Calculated properties

compound  symmetry  theory  volume [Å³ per atom]
HfTiNbGa  Cmm2, no. 35  GGA-PBEsol  17.4